First-principles data

Compound, Space group, Case, Theory, Remark, Isotropic ⁶⁷Zn hyperfine coupling a [MHz], Axial ⁶⁷Zn hyperfine coupling b (A∥ = a + 2b) [MHz]
InGaZnO4, P2/m, "Os on Ga's site, Ga and Zn ordered in rows, charge +2, spin 1/2, about Cs symmetry, nucleus: Zn with 4 O at 1.92 to 2.05 Å, 3.26 Å from the atom with the most spin, mean of 2 alike", DD-PBE0 on HSE06 geometries, the isotropic part lacks core polarization, 6.39, 0.39
ZnO, -, "Zn-site vacancy adjacent to a substitutional Ga impurity at the Zn site (V_Zn–Ga_Zn), charge 0, spin 1/2, about C1 symmetry, nucleus: Zn with 4 O at 1.93 to 2.00 Å, 2.0 Å from the atom with the most spin", DD-PBE0 on HSE06 geometries, the isotropic part lacks core polarization, -18.7, -1.82